DFT results

| formula | system | functional | density of states within about 0.2 eV of the Fermi level [states/eV per atom] | energy relative to the unstrained cell [meV/atom] | uniaxial stress, positive in tension [GPa] |
|---|---|---|---|---|---|
| 2H-NbS$_2$ | -0.75% uniaxial strain parallel to [1-100] | r²SCAN+D3(BJ) | 0.872 | 0.586 | -1.231 |